First-principles data

B2GP-PLYP-D3(BJ)//ωB97X-D3(BJ) predicts that the removal of one iodine atom from an isolated GeBrI<sub>2</sub> molecule to leave GeBrI (remark: not checked against measurements) has a bond dissociation energy at 0 K of 1.03 eV. HSE06 on r²SCAN+rVV10 geometries gives polar orthorhombic (Pca21) Hf0.5Zr0.5O2 with Gd on 6.25% of the cation sites and compensating vacancies on 1.56% of the O sites ((001) film at -2% biaxial strain, one quasi-random Hf15Zr15Gd2O63 cell, uniform polarization reversal through the tetragonal structure) (remark: 4f levels left out) a computed band gap (at the transition state) of 5.18 eV. PBEsol on r²SCAN+rVV10 geometries gives a freestanding ZnO thin film with (0001) orientation and 2 cation layers derived from the wurtzite structure (P63mc) (2×2 slab model with a 36 Å² cross section, F⁻/H⁺ added to the positive/negative side, 2 per side) (remark: not checked against measurements) a surface energy (mean of both faces, relative to the crystal and free HF at 0 K) of 0.30 J/m2 and an energy relative to the bulk wurtzite (P63mc) phase and free HF at 0 K of 170.1 meV per cation. rev-vdW-DF2 gives one N solute atom at a top-plane substitutional site of the Ru(10-15) stepped surface (off-site relaxation of N) (remark: this method missed its lab check on pure metals) a substitution energy (N taken from gaseous NH3 minus 3/2 H2, Ru returned to solid Ru) of 0.99 eV and a segregation energy (from the like site 3.9 Å deep, negative if this site is favored) of -2.64 eV. rev-vdW-DF2 gives the CHC* adlayer on Ni–Si-terminated NiSi(010) (cell axes b < a < c) (cell cross-section 1.16 nm^2) (remark: not checked against measurements; the surface itself rearranges; at best metastable in rev-vdW-DF2; may be far too high, as forms that rebuild the surface were set aside) a mean formation energy per adsorbate (12.1 per nm², against CH4(g) and H2(g)) of 4.05 eV. DFT-r2SCAN gives the Σ9 (114)[1-10] symmetric tilt grain boundary in CsCl-type IrAl a radius of the largest interstitial hole, to the nearest nucleus of 2.15 Å. RPBE//rev-vdW-DF2 predicts that the CH<sub>2</sub>C(O)CHC(O)O adsorbate on Cu(111) (remark: the same calculation in rev-vdW-DF2 missed its lab check) has a formation energy (against CH4(g), H2O(g) and H2(g)) of 8.41 eV. r²SCAN+rVV10 gives lithium- and silicon-codoped wurtzite GaN, with 12.5% and 25% of cation sites occupied, respectively (zero stress, one Ga<sub>30</sub>Si<sub>12</sub>Li<sub>6</sub>N<sub>48</sub> special quasirandom structure (SQS)) a density of 5.106 g/cm³, an effective polar phonon frequency (perpendicular to c) of 573 cm-1 and an effective polar phonon frequency (along c) of 550 cm-1. HSE06 (relaxed in HSE06) gives a-In-Ga-Zn-O (In:Ga:Zn = 4:2:3) containing an F_i defect (site of a twofold-coordinated fluoride anion at charge -1, F–Zn and F–In distances of 2.04 and 2.13 Å respectively, Fermi energy at the conduction band edge, with respect to ½F<sub>2</sub>) (remark: a learned potential made the glass; not checked against measurements; one site in one model) a formation energy (charge -1) of -2.96 eV. harmonic transition-state theory on rev-vdW-DF2 predicts that PH<sub>3</sub>* dissociation to PH<sub>2</sub>* + H* at the (111) surface of rhodium (remark: this method missed its lab check on barriers; the saddle is mainly another motion than the bond's breaking) has a log10 of the forward rate constant in s⁻¹ (200 °C) of 11.1, a log10 of the forward rate constant in s⁻¹ (300 °C) of 11.3, a log10 of the forward rate constant in s⁻¹ (400 °C) of 11.4, a log10 of the backward rate constant in s⁻¹ (300 °C, per site at unit coverages) of 4.5 and a log10 of the reaction probability per collision from the gas (300 °C) of 0.0. PBEsol + Boltzmann transport with a constant relaxation time predicts that the barium palladium arsenide BaPdAs<sub>2</sub> (Cmcm, #63) (r2SCAN-relaxed structure, c < a < b) (remark: the same calculation in r2SCAN missed its lab check on Hall coefficients for a constant mean free path; may not be converged; so anisotropic that a polycrystal's value can lie far from the mean) has an ordinary weak-field Hall coefficient at 295 K (negative if electron-like) (field along a) of -4.67 ×10⁻¹⁰ m³/C, an ordinary weak-field Hall coefficient at 295 K (negative if electron-like) (field along b) of 0.966 ×10⁻¹⁰ m³/C, an ordinary weak-field Hall coefficient at 295 K (negative if electron-like) (field along c) of 8.40 ×10⁻¹⁰ m³/C and an ordinary weak-field Hall coefficient at 295 K (negative if electron-like) (averaged over directions) of 1.57 ×10⁻¹⁰ m³/C. rev-vdW-DF2 predicts that the reaction Ir(cod)(Cp)* + H* → Ir(cod)* + CpH* on Ir(111) (cod: 1,5-cyclooctadiene) (remark: this method puts whole depositions too far uphill) has a reaction energy (each species adsorbed separately) of -2.54 eV. r²SCAN+rVV10 predicts that (3-dimethylaminopropyl)dimethylindium adsorbed on bare bixbyite In2O3(111) (coverage 0.56 per nm², intact) (remark: partly dissociated, with a bond stretched by over 18%; electrons probably enter the slab's conduction band, so it's sensitive to the cell and method; a lower structure may have been missed) has a shortest bond from adsorbate In to surface O of 2.12 Å, a shortest bond from adsorbate C to surface O of 1.44 Å, a largest change in In-C bond length on adsorption of 1.520 Å, a largest change in C-N bond length on adsorption of 0.016 Å and a largest change in C-C bond length on adsorption of -0.011 Å. r²SCAN-D4//PBE0-D3(BJ) predicts that the gas-phase reaction ZnF2 → ZnF + F has a bond dissociation enthalpy at 298 K of 494.9 kJ/mol. DFT-r2SCAN gives C on P's site next to interstitial H in zinc-blende InP (F-43m) (charge 0, C3v symmetry, local vibrational mode: the 2nd highest of 4, a bend or wag of H across its bond to C, 2-fold degenerate) a share of the mode's kinetic energy (on the defect's H) of 0.76 and a share of the mode's kinetic energy (on the defect's C) of 0.23. r²SCAN with semicore states predicts that a Ga atom (bonded to 4 O at 1.78 to 1.86 Å) in amorphous In-Ga-Zn oxide (In:Ga:Zn = 2:1:2) (defect-free, quenched sample 4) (remark: such values missed their lab check; a learned potential made the glass) has a quadrupole coupling C_Q of ⁷¹Ga of -17.1 MHz.